Computed values

* L10 TiAl(101) / 7.2 O atoms per nm² / L10 TiAl(101) junction, from bottom to top, no twist between close-packed directions, aligned leads: r²SCAN (remark: an idealized interface) oxygen net Bader charge per unit area -11.6 e/nm²